- GeCl$_{4}$ + HCOOH → GeCl$_{3}$OCHO + HCl (gas-phase protonolysis): transition-state theory with Eckart tunneling on ωB97M-V//ωB97X-D3(BJ) (remark: this method missed its lab check on rates) log10 of the high-pressure-limit rate constant (cm³ molecule⁻¹ s⁻¹) at 100 °C -24.9, log10 of the high-pressure-limit rate constant (cm³ molecule⁻¹ s⁻¹) at 200 °C -22.6, log10 of the high-pressure-limit rate constant (cm³ molecule⁻¹ s⁻¹) at 300 °C -21.1, log10 of the high-pressure-limit rate constant (cm³ molecule⁻¹ s⁻¹) at 400 °C -20.1
- gas-phase reaction MoO2Br2 + SiCl(OSiH3)3 → MoO(OSi(OSiH3)3)Br2Cl, second reactant: a molecular model of a chloride; surface modeled: silica: transition-state theory with Eckart tunneling on ωB97M-V//ωB97X-D3(BJ) (remark: not checked against measurements; another of the model's groups binds in the highest saddle, which may lie too low) log10 of the high-pressure-limit rate constant (cm³ molecule⁻¹ s⁻¹) at 100 °C -29.7, log10 of the high-pressure-limit rate constant (cm³ molecule⁻¹ s⁻¹) at 200 °C -27.2, log10 of the high-pressure-limit rate constant (cm³ molecule⁻¹ s⁻¹) at 300 °C -25.5, log10 of the high-pressure-limit rate constant (cm³ molecule⁻¹ s⁻¹) at 400 °C -24.3
- metathesis reaction NbF$_{5}$ + SiH$_{2}$I$_{2}$ → NbF$_{4}$I + SiH$_{2}$FI in the gas phase: transition-state theory with Eckart tunneling on PBE0-D3(BJ)//ωB97X-D3(BJ) (remark: not checked against measurements) log10 of the high-pressure-limit rate constant (cm³ molecule⁻¹ s⁻¹) at 100 °C -22.3, log10 of the high-pressure-limit rate constant (cm³ molecule⁻¹ s⁻¹) at 200 °C -20.7, log10 of the high-pressure-limit rate constant (cm³ molecule⁻¹ s⁻¹) at 300 °C -19.6, log10 of the high-pressure-limit rate constant (cm³ molecule⁻¹ s⁻¹) at 400 °C -18.9
- gas-phase reaction CH3CH2OH + Si(NH2)(OSiH3)3 → NH3 + Si(OSiH3)3(OCH2CH3), second reactant: a molecular model of an amino group on oxide; surface modeled: silicon oxynitride: transition-state theory with Eckart tunneling on r2SCAN-D4//ωB97X-D3(BJ) (remark: not checked against measurements) log10 of the high-pressure-limit rate constant (cm³ molecule⁻¹ s⁻¹) at 100 °C -23.9, log10 of the high-pressure-limit rate constant (cm³ molecule⁻¹ s⁻¹) at 200 °C -22.4, log10 of the high-pressure-limit rate constant (cm³ molecule⁻¹ s⁻¹) at 300 °C -21.4, log10 of the high-pressure-limit rate constant (cm³ molecule⁻¹ s⁻¹) at 400 °C -20.7
- gas-phase protolysis MoO2Br2 + HN(CH3)2 → MoO2(N(CH3)2)Br + HBr: transition-state theory with Eckart tunneling on r2SCAN-D4//ωB97X-D3(BJ) (remark: the same calculation in ωB97M-V missed its lab check on rates) log10 of the high-pressure-limit rate constant (cm³ molecule⁻¹ s⁻¹) at 100 °C -17.8, log10 of the high-pressure-limit rate constant (cm³ molecule⁻¹ s⁻¹) at 200 °C -17.1, log10 of the high-pressure-limit rate constant (cm³ molecule⁻¹ s⁻¹) at 300 °C -16.6, log10 of the high-pressure-limit rate constant (cm³ molecule⁻¹ s⁻¹) at 400 °C -16.2
- WCl$_{6}$ + CH$_{3}$OH → W(CH$_{3}$O)Cl$_{5}$ + HCl (gas-phase protonolysis): transition-state theory with Eckart tunneling on CCSD(T)//ωB97X-D3(BJ) (ωB97X-V for some structures) (remark: the same calculation in ωB97M-V missed its lab check on rates; part of the path wasn't followed, so the barrier may be higher; its basis overbinds saddles with such heavy atoms, so the barrier is probably too low) log10 of the high-pressure-limit rate constant (cm³ molecule⁻¹ s⁻¹) at 100 °C -22.9, log10 of the high-pressure-limit rate constant (cm³ molecule⁻¹ s⁻¹) at 200 °C -20.9, log10 of the high-pressure-limit rate constant (cm³ molecule⁻¹ s⁻¹) at 300 °C -19.6, log10 of the high-pressure-limit rate constant (cm³ molecule⁻¹ s⁻¹) at 400 °C -18.6
- gas-phase reaction Si(CH3)3(NHSi(CH3)3) + SiH(NH2)3 → SiH(CH3)3 + Si(CH3)3(NHSi(NH2)3), second reactant: a molecular model of a hydride on nitride; surface modeled: silicon nitride: transition-state theory with Eckart tunneling on PW6B95-D3(BJ)//ωB97X-D3(BJ) (remark: not checked against measurements) log10 of the high-pressure-limit rate constant (cm³ molecule⁻¹ s⁻¹) at 100 °C -35.4, log10 of the high-pressure-limit rate constant (cm³ molecule⁻¹ s⁻¹) at 200 °C -31.6, log10 of the high-pressure-limit rate constant (cm³ molecule⁻¹ s⁻¹) at 300 °C -29.2, log10 of the high-pressure-limit rate constant (cm³ molecule⁻¹ s⁻¹) at 400 °C -27.4
- the gas-phase abstraction Nb((CH3)3CN)(N(CH3)2)3 + H → Nb(CH3C(CH2)(CH3)N)(N(CH3)2)3 + H2: transition-state theory with Eckart tunneling on PW6B95-D3(BJ)//ωB97X-D3(BJ) (remark: not checked against measurements) log10 of the high-pressure-limit rate constant (cm³ molecule⁻¹ s⁻¹) at 100 °C -14.9, log10 of the high-pressure-limit rate constant (cm³ molecule⁻¹ s⁻¹) at 200 °C -13.9, log10 of the high-pressure-limit rate constant (cm³ molecule⁻¹ s⁻¹) at 300 °C -13.3, log10 of the high-pressure-limit rate constant (cm³ molecule⁻¹ s⁻¹) at 400 °C -12.8